Computed values

SCAN gives W3TaGeSi7 in P4mm, No. 99 (remark: doubtful: it includes the strain energy of another functional's geometry) a formation energy per atom of -0.2 eV/atom. PET-OMat-S (machine-learned potential) gives V_Sn[0] (5-fold site) in Sn3CdPb2S6 in P-1, No. 2 (relative to the pure elements, supercell of 36 atoms) an E_form of 1.0 eV. LDA predicts that a (10-10) slab of AlCu2 in P-3m1, No. 164 (film thickness 10.7 Å) has a DOS within ~0.2 eV of EF of 0.334 states/eV per atom. HISS gives the (010) surface of Sr2FeNbO6 in P21/c (11.1 Å film) (remark: not the ground state; doubtful: it includes the strain energy of another functional's geometry) an E_surf of 1.3 J m-2. WC gives Sr4Zn in I4/mmm a V/N of 38 Å^3/atom. r2SCAN gives Sn2IrRhBa in P4/nmm, No. 129 a DOS within ~0.4 eV of EF of 0.642 states/eV per atom. HSE06 predicts that Ta_Zr in AlPdZrLi in F-43m, No. 216 (1 out of 8) (remark: doubtful: it includes the strain energy of another functional's geometry) has an energy of substitution of 1.9 eV. PBEsol predicts that P_Se in Be2SeTe in I-42d, No. 122 (1 out of 16) has an energy of substitution of 1.9 eV. PBEsol predicts that S substituting for P in Ta3AsP2 in P-6m2 (1 in 8) has a DOS within ~0.4 eV of EF of 0.191 states/eV per atom. rev-vdW-DF2 predicts that a neutral Ni-on-Y antisite in YNiGa in Pnma (24-atom cell, from the pure elements) (remark: doubtful: it includes the strain energy of another functional's geometry) has an E_form of 2.3 eV. r2SCAN gives K substituting for Sr in SrBiAs in C2/c (1 in 10) an energy of substitution of 1.6 eV. PET-OMAD-S (machine-learned potential) gives B substituting for N (4-fold site) in Nb4N5 in I4/m (1 in 20) an energy of substitution of 3.4 eV. r²SCAN+SOC gives Zr substituting for Sc (14-fold site) in Sc3VRu4 in P4/mmm (1 in 12) (remark: doubtful) a DOS within ~0.4 eV of EF of 0.509 states/eV per atom. Stillinger-Weber (force field) predicts that Hg2SeS in Cm has a V/N of 27 Å^3/atom. rVV10 predicts that an atomically thin sheet of SnTiHf2S8 in C2/m, No. 12 (2L) has a conduction band minimum below the vacuum level of 6.0 eV. r2SCAN gives ScSi2TaO8 in I-4, No. 82 a lattice constant a of 4.663 Å and a c-axis lattice parameter of 10.36 Å. HSE06 gives CoRu3WSi5 in P4mm, No. 99 (remark: doubtful: it includes the strain energy of another functional's geometry) a formation energy per atom of -0.4 eV/atom. r2SCAN predicts that Zn6Ag5Au in C2/m, No. 12 has a formation energy per atom of -0.1 eV/atom. PET-OMat-S (machine-learned potential) predicts that Li_Ga (next to 5 Ga) in Ga6PdCe in P4/mmm, No. 123 (1 out of 24) has an energy of substitution of 0.2 eV. PBEsol+DMFT predicts that SnMnS4 in P2/m, No. 10 has a highest long-lived on-site d-electron moment in the paramagnetic (PM) phase of 3.098 Bohr magnetons and a max. instantaneous d moment of 3.343 Bohr magnetons. PBEsol predicts that the (100) surface of SrAg2GaS4 in I-42m (6.7 Å film) has a DOS within ~0.2 eV of EF of 0.619 states/eV per atom. OFR2 gives Ga4InP5 in I-4m2, No. 119 a me* of 0.13 m_e. PBEsol predicts that Cu3SbTe4 in I-42m, No. 121 has a DOS within ~0.4 eV of EF of 0.397 states/eV per atom. PBEsol predicts that the (11-20) surface of layered LiRhO2 in R-3m (4.6 Å film) has an E_surf of 2.2 J m-2. PBEsol predicts that V_Cd[0] (site 5 of 5) in Zn2Cd5S4Se3 in R3m, No. 160 (simulation box of 42 atoms) (remark: doubtful) has a total magnetization of the cell of 0.223 Bohr magnetons and a largest on-site spin moment of 0.041 Bohr magnetons. r²SCAN+D3(BJ) predicts that an atomically thin sheet of WTaO4 in Cm, No. 8 (1 ML) has a formation energy per atom of -2.2 eV/atom. PBEsol predicts that As_Sb[0] in Al3InAs3Sb in R3m, No. 160 (relative to the pure elements, supercell of 32 atoms) has an E_form of -0.7 eV. PBEsol+DMFT predicts that a (110) slab of Ga4Co5Mn in P4/mmm, No. 123 (film thickness 8.0 Å) has a highest long-lived on-site d-electron moment in the paramagnetic (PM) phase of 3.691 Bohr magnetons and a max. instantaneous d moment of 3.825 Bohr magnetons. PET-OMAD-S (machine-learned potential) gives SrLa2CuAg5 in Amm2 (remark: doubtful: it relaxed to a cell whose proportions differ from the given one's by over 8%) a formation energy per atom of -0.2 eV/atom. PBEsol gives AgCuBeCl4 in I-4, No. 82 a mass density of 3.476 g/cm3, an average nearest-neighbor distance of 2.142 Å, a lattice constant a of 5.664 Å, a c-axis lattice parameter of 9.597 Å, a mean nearest-neighbour (NN) distance of copper for a coordination number of 4 of 2.294 Å and a mean nearest-neighbour (NN) distance of silver for a coordination number of 4 of 2.542 Å. r2SCAN predicts that Sn_Nb[0] in Sn2NbS6 in R-3, No. 148 (relative to the pure elements, supercell of 36 atoms) (remark: doubtful: it includes the strain energy of another functional's geometry) has an E_form of 1.9 eV. PET-OMat-S (machine-learned potential) predicts that Se_P (site 5 of 7) in Al5Ga2P7 in R3m, No. 160 (1 out of 21) has an energy of substitution of 0.1 eV.